Compound  Space group  Case  Functional  Remark  Result
1T-HfSe2  P-3m1  -0.5% biaxial strain in the (0001) plane  vdW-DF2  -  mean atomic volume 28 A^3/atom
ordered W0.5Mo0.5Te2  Cm  at p = 3 GPa  GW (G₀W₀@PBE)  -  calculated smallest valence-to-conduction band gap at the same k-point 1.138 eV
Zr2Ti4NbN7  R-3m  biaxially strained by +1.5% in the (0001) plane  r²SCAN+rVV10  -  mean atomic volume 11 A^3/atom
ordered MoS1.25Se0.75  Pm  Pm-ordered, unlike-pair fraction 55%  rVV10  doubtful: it includes the strain energy of another functional's geometry  configurational energy relative to the ordered Pm structure containing 50% unlike pairs -1.338 meV atom⁻¹
FeTi2S2Se2  C2/m  at p = 20 GPa  RPBE  -  calculated energy band gap 0.0 eV
ScNbNi2  Pm  +3% uniaxial strain along [001], other dimensions held  MACE-MPA-0 (machine-learned potential)  -  E_strained − E_unstrained 7.258 meV atom⁻¹; σ_uniaxial (tensile > 0) 4.898 GPa
YGe2TaO6  Fm-3m  at the lattice parameters of ScGe2TaO6  LDA  -  conduction-band effective mass 0.27 m_0
K2NaBiF6  P4/mmm  -  PBEsol  -  lowest q = 0 optical phonon frequency ν_opt (minus sign if imaginary) -85.60 cm^-1
ScGe2GaTe5  P3m1  on the lattice of ScGe2SbTe5  LDA  -  mean density of states in a window of roughly ±0.2 eV centred on EF 0.315 states/eV per atom
ZnHgSeTe  P3m1  at the lattice parameters of CdHgSeTe  PET-OMat-S (machine-learned potential)  -  C44 14.26 GPa; Hill-averaged Poisson ratio 0.271; longitudinal wave speed cL in a polycrystal 2.657 km s⁻¹; isotropic aggregate VS 1.490 km s⁻¹; Debye temperature ΘD from the average sound velocity 153.2 K
Ti7CN6  R-3m  -  PBEsol  -  mean atomic volume 9 A^3/atom
Cs3Rb5O4  R3m  -  PBEsol  -  calculated energy band gap 0.6 eV